compound & space group & method & remark & energy of mixing from As2OS2 and As2OSe2 in the P1 structure [meV/atom] \\
\hline
As$_4$O$_2$Se$_3$S & P1, #1 & rVV10 & doubtful: the cell and its end members may not have kept one structure & 10.37 \\